Simulation summary

When Al2 Mn1 Ni5 (I4/mmm) is calculated with MGGAC, the average DOS within approximately ±0.4 eV of the Fermi level is 0.589 states/eV per atom, the spin polarization near the Fermi level is -34.72 % and the maximum site-projected spin moment is 3.806 μB.
When a neutral Zr vacancy in Hf4ZrC2N3 (I4mm) (50-atom cell) is calculated with r2SCAN meta-GGA, the average DOS within approximately ±0.4 eV of the Fermi level is 0.231 states/eV per atom.